First-principles data

a-InZnO (In:Zn = 1:3), O atom (bonded to 4 Zn; 2.98 Å from the defect) at two interstitial H from a split H2 (charge 0; as one H on metal and a hydroxyl; the metals nearest to either H are Zn at 1.6 Å, Zn at 1.7 Å, Zn at 2.5 Å, Zn at 2.5 Å and In at 2.7 Å) by r2SCAN meta-GGA (remark: not checked against measurements; a learned potential made the glass; includes a lasting rearrangement of the glass; with the core hole its sign may differ) -> O 1s binding energy shift in the initial-state approximation, relative to the O mean in the pristine film 0.41 eV, initial-state O 1s core-level binding energy shift relative to the same atom in the defect-free structure -0.01 eV
wurtzite GaN co-doped with Be (4.17% of cation sites) and Si (4.17% of cation sites), cell and ions relaxed to zero stress, single Ga44Be2Si2N48 SQS cell by r2SCAN+rVV10 -> crystallographic density 5.970 g/cc, effective IR-active phonon frequency for E ⊥ c 562 cm⁻¹, effective polar optical phonon frequency parallel to the c axis 539 cm⁻¹
bare β-Si3N4(0001), B atom (bonded to 4 H and B; 2.9 Å above the adsorbate-free surface's top heavy atom) of intact adsorbed B2H6, coverage 0.67 per nm² by r2SCAN ΔSCF on r2SCAN+rVV10 geometries (remark: not checked against measurements; the surface is metastable, as it has a lower form; at best metastable, as a reacted form is lower) -> chemical shift ΔEb of the boron 1s binding energy relative to boron bonded to 4 hydrogen atoms and to boron in B2H6 vapour -0.74 eV, B 1s BE shift due to initial-state effects (ref. B bound to 4 H and B in B2H6 vapour) 0.84 eV, final-state contribution to the B 1s core-level shift relative to B bonded to 4 H and B in gas-phase B2H6 -1.58 eV
B transport along the coincidence interface of Rh(111) with SiO2(0001) (α-quartz, O-terminated), 13:4 heterointerface supercell, azimuthal angle 13.9°, misfit strain of -1.5% and -1.5% accommodated in SiO2 by DFT (PBEsol) (remark: the same calculation in r2SCAN missed its lab check; an idealized interface; metastable, as the host can rebuild around the defect; some host atoms leave their sites in the lowest form) -> interstitial B energy relative to the most stable B site there 1.13 eV